With B2GP-PLYP-D3(BJ)//ωB97X-D3(BJ), we obtain for gaseous PdI⁺ (triplet, cation of: palladium monoiodide) (remark: the singlet is spin-contaminated, so the true gap is probably about twice this; a ground state's spin is unsure) a ΔE_elec(singlet − triplet) of 0.08 eV.
Calculations on gaseous WCl5(C2H4)⁻ (triplet, anion of: pentachloro(ethylene)tungsten) with ωB97M-V//ωB97X-D3(BJ) (remark: the singlet is spin-contaminated, so the true gap may differ much) yield a ΔE_elec(singlet − triplet) of 0.20 eV.
With B2GP-PLYP-D3(BJ)//ωB97X-D3(BJ), we obtain for gaseous BMe(PH3) (name: methyl(phosphine)boron) (remark: a ground state's spin is unsure) a ΔE_elec(singlet − triplet) of 0.08 eV.
With PBE0-D3(BJ)//ωB97X-D3(BJ), we obtain for gaseous MoF2Cl⁺ (triplet, cation of: chlorodifluoromolybdenum) (remark: the singlet is spin-contaminated, so the true gap is probably about twice this) a ΔE_elec(singlet − triplet) of 0.30 eV.
With B2GP-PLYP-D3(BJ)//ωB97X-D3(BJ), we obtain for gaseous Ti(SH)2 (name: bis(sulfanyl)titanium) (remark: the singlet is spin-contaminated, so the true gap is probably about twice this) a ΔE_elec(singlet − triplet) of 0.42 eV.
With PBE0-D3(BJ)//ωB97X-D3(BJ), we obtain for gaseous SbI2⁻ (triplet, anion of: antimony diiodide) (remark: a ground state's spin is unsure) a ΔE_elec(singlet − triplet) of 0.08 eV.
With ωB97M-V//ωB97X-D3(BJ), we obtain for gaseous NbMe4⁻ (triplet, anion of: tetramethylniobium) (remark: the singlet is spin-contaminated, so the true gap is probably about twice this) a ΔE_elec(singlet − triplet) of 0.32 eV.
Calculations on gaseous WOCl2 (name: dichlorooxotungsten) with PBE0-D3(BJ)//ωB97X-D3(BJ) (remark: the singlet is spin-contaminated, so the true gap may differ much; a ground state's spin is unsure) yield a ΔE_elec(singlet − triplet) of 0.13 eV.